r2SCAN meta-GGA run on palladium diarsenide (PdAs2) (space group Pnnm, orthorhombic) finished: resistivity times mean free path along worst axis = 31.2 ×10⁻¹⁶ Ω m²
r2SCAN meta-GGA run on Y1 Zn3 Zr2 (space group P4/mmm, tetragonal) finished: resistivity times mean free path along worst axis = 23.9 ×10⁻¹⁶ Ω m²
r2SCAN meta-GGA run on Ga3 Rh4 Sn1 Sr2 (space group P-4m2, tetragonal) finished: resistivity times mean free path along worst axis = 32.5 ×10⁻¹⁶ Ω m²
r2SCAN+rVV10 run on Nb2 Se3 (space group C2/m, monoclinic) finished: resistivity times mean free path along worst axis = 243 ×10⁻¹⁶ Ω m²